{"compound": "gas-phase reaction PI2 → PI + I", "method": "PBE0-D3(BJ)", "P-I internuclear distance to the outgoing ligand in the undissociated reactant [Å]": 2.412, "sum of Wiberg-Mayer bond orders to the leaving ligand": 1.15, "relaxed force constant of the breaking bond [N/m]": 181, "sum of Bader atomic charges over the leaving ligand in the reactant [e]": -0.14, "electronic dissociation energy with fragments kept at their geometries in the reactant [kJ mol⁻¹]": 235}